Calculated properties

When double perovskite Ba₂ScTaO₆ in Fm3̄m, no. 225 is calculated with DFT-r2SCAN, the average sound velocity v_m is 4.23 km s⁻¹, the maximum speed of sound in any direction is 6.53 km s⁻¹, the minimum acoustic velocity v_min over all propagation directions is 3.80 km s⁻¹, the polycrystalline acoustic impedance is 46.2 MRayl and the amorphous limit of the lattice thermal conductivity at 300 K from the Cahill model is 1.14 W m⁻¹ K⁻¹.
When rhombohedral In₂O₃ is calculated with MPB, on r2SCAN with the gap of HSE06, the minimum pitch between two waveguides at 532 nm is 873 nm.
We ran r2SCAN+rVV10 on the (001) surface of InAsTe in Pnma, no. 62 and found that its ionization potential (IP) is 5.3 eV.
We ran G0W0 with the Wannier-Mott model (from r2SCAN) on chalcopyrite CdSiAs₂ (remark: with the binding by the Wannier-Mott model) and found that its calculated optical bandgap at the G0W0/BSE level is 1.48 eV and its G0W0-BSE energy of the first direct exciton is 1.48 eV. Experiment gives CdSiAs2 (I-42d) a band gap of 1.55 eV (chalcopyrite).
We ran DFT-r2SCAN on MnNi₄ in Cmmm, no. 65 and found that its ΔH_f is -0.2 eV per atom.
We ran DFT-HSE06 on Tm2SnTe in R-3m (remark: 4f levels left out) and found that its calculated energy gap is 0.0 eV.
We ran DFT-r2SCAN on DyNi2Ga in Pmma (remark: 4f moments left out) and found that its magnetic moment is 0.0 μB per atom.
When orthorhombic MgSiN₂ in Pna2₁, no. 33 (temperature: 300) is calculated with Boltzmann equation in PBEsol, the isotropic average of κ_ph at T = 300 K from the Peierls-Boltzmann equation at the PBEsol level is 52.38 W m⁻¹ K⁻¹, the lattice thermal conductivity along the least conductive direction at 300 K (BTE, PBEsol) is 47.86 W m⁻¹ K⁻¹, the ratio of highest to lowest directional lattice thermal conductivity at 300 K from the Boltzmann transport equation with PBEsol is 1.15, the average phonon linewidth-to-frequency ratio at 300 K from the Boltzmann transport equation with PBEsol is 0.44 % and the relative contribution of phonon coherences to the lattice thermal conductivity at 300 K (BTE, PBEsol) is 0.65 %. When it is measured, the thermal conductivity is 21.9 W/(m K) (ceramic).
We ran Boltzmann equation in r2SCAN+rVV10 on ZnAlSbTe in R3m, no. 160 and found that its off-diagonal share of the lattice thermal conductivity at 300 K from r2SCAN Boltzmann transport is 0.31 %, its lattice thermal conductivity anisotropy ratio κ_max/κ_min at 300 K (BTE, r2SCAN) is 1.12, its lowest principal lattice thermal conductivity at 300 K from the phonon Boltzmann equation with r2SCAN force constants is 15.06 W m⁻¹ K⁻¹, its r2SCAN BTE mode-averaged phonon linewidth normalized by frequency at 300 K is 0.65 % and its average lattice thermal conductivity at 300 K (r2SCAN+rVV10) is 16.25 W m⁻¹ K⁻¹.
We ran r2SCAN+rVV10 on RbGeIO₆ in P312, no. 149 and found that its compression modulus is 66 GPa.
We ran r2SCAN+rVV10 on the (010) surface of Cu2ZnSiTeSe3 in P1 and found that its surface formation energy is 0.5 J/m2.
We ran DFT-r2SCAN on BaLaPb in I4/mmm, no. 139 and found that its shear modulus G is 18 GPa and its Young modulus is 45 GPa.
When the (11-20) surface of Cs4Tl2O in R-3m is calculated with DFT-r2SCAN, the surface formation energy is 0.1 J/m2.
We ran DFT-r2SCAN on CuNpS2 in P21/c and found that its magnetic moment is 1.0 μB per atom.
When the (021) surface of Ba₃Ir in Pnma, no. 62 is calculated with DFT-r2SCAN (remark: perhaps lowered by a distortion), the surface formation energy is 0.3 J/m2.
When chalcopyrite MgSnAs₂ is calculated with a fit to the RPA's screening (on r2SCAN's bands), the reciprocal screening length is 1.12 Å⁻¹.
When Mg₃CdS₄ in Pmn2₁, no. 31 is calculated with DFT-HSE06, the calculated smallest direct gap is 3.89 eV.
When Gd₂AsO₅ in P4/n, no. 85 is calculated with Boltzmann equation in the hybrid HSE06, the proportion of lattice thermal conductivity due to interband phonon tunnelling at 300 K (Boltzmann transport, HSE06) is 10.24 % and the mean ratio of phonon linewidth to phonon frequency at 300 K from the Boltzmann equation with HSE06 force constants is 2.25 %.
When the (010) surface of Hf₃Si in Cmcm, no. 63 is calculated with DFT-r2SCAN, the electron work function is 3.9 eV.
We ran Eliashberg theory (on r2SCAN's linear response, with PBEsol's spin-orbit correction) on Ba₂TaNb₄O₉ in P4/mmm, no. 123 and found that its r2SCAN electronic specific heat coefficient γ, including any spin-orbit correction is 6.25 mJ/(mol K²), its r2SCAN superconducting critical temperature from the anisotropic Eliashberg equations with any spin–orbit coupling (SOC) correction applied is 1.8 K, its EPC constant λ (r2SCAN, SOC-corrected where applicable) is 0.22, its isotropic Eliashberg T_c (r2SCAN, SOC-corrected where applicable) is 0.0 K, its product λ⟨ω²⟩ of EPC constant and mean square phonon frequency is 373 meV² and its logarithmic moment ω_log of the Eliashberg spectral function at the r2SCAN level, after any spin-orbit correction is 32.5 meV.
When Ga₂AlSb₃ in I4̄m2, no. 119 (pair: Al Ga) is calculated with a learned potential, the minimum MLIP antisite pair formation energy (cells relaxed with the MLIP, not with DFT) is 0.00 eV and the ΔE of the lowest-energy other atomic arrangement vs. the reference crystal by machine-learning force field (minimal cells, or any cell if clearly more stable than the reference, MLFF-relaxed and not DFT-relaxed) is -1 meV per atom.
We ran r2SCAN+U with the gap of HSE06, with independent particles on Li₃Cu₂W₄O₁₆ in P1, no. 1 and found that its film extinction coefficient at 365 nm is 0.36 and its n_film(365 nm) is 2.24.
When SbSiTe₃ in R3̄, no. 148 (temperature: 600, bands: hse06, carriers: electrons, doping: 19) is calculated with strained cells' stresses (r2SCAN+rVV10), the input longitudinal modulus for the AMSET calculation is 43 GPa.
When K₂MnSe₂ in Ibam, no. 72 is calculated with DFT-r2SCAN (remark: without scattering by spins), the lattice contribution to the thermal conductivity along a at 300 K (Boltzmann transport, r2SCAN functional) is 1.09 W m⁻¹ K⁻¹, the component of the lattice thermal conductivity tensor along b at 300 K (DFT-r2SCAN, BTE) is 0.76 W m⁻¹ K⁻¹, the lattice thermal conductivity κ_L in the c direction at 300 K from the phonon BTE with the r2SCAN functional is 1.74 W m⁻¹ K⁻¹, the κ_L (avg., isotopically pure, 300 K, r2SCAN-BTE) is 1.20 W m⁻¹ K⁻¹ and the phonon thermal conductivity κ_ph in the direction where it is highest, from the Boltzmann equation with r2SCAN at 300 K is 1.74 W m⁻¹ K⁻¹.
We ran DFT-r2SCAN on the (201) surface of ScZr₄N₄ in C2/m, no. 12 and found that its surface formation energy is 1.8 J/m2.
We ran DFT-HSE06 on ZnInAlO₄ in Cmcm, no. 63 and found that its calculated energy gap is 3.4 eV.
When MnAl2Si in P63/mmc is calculated with r2SCAN, for the best-conducting or the mean polarisation (remark: above a zero of ε1 at 1.33 eV that is too damped to count), the lowest plasmon energy ħω_p (highest-conductivity or averaged polarization) is 19.27 eV.
When ScCr(BO₃)₂ in R3̄, no. 148 is calculated with r2SCAN+U, the ΔH_f is -3.0 eV per atom.
We ran r2SCAN+U+rVV10, Reuss's bound at 300 K on CuMn₃Br₈ in C2/m, no. 12 and found that its Reuss-averaged bulk modulus at 300 K from r2SCAN with a Hubbard U correction is 15.6 GPa.
When WMoB in Fmmm, no. 69 is calculated with DFT-PBEsol, the volume is 12 Å^3/atom.
When MgRu₂P in Cmcm, no. 63 (treated as non-magnetic) is calculated with DFT-r2SCAN, the calculated energy gap is 0.0 eV.
When the (011) surface of Y5Al2O2 in Imma is calculated with DFT-r2SCAN, the surface formation energy is 1.0 J/m2.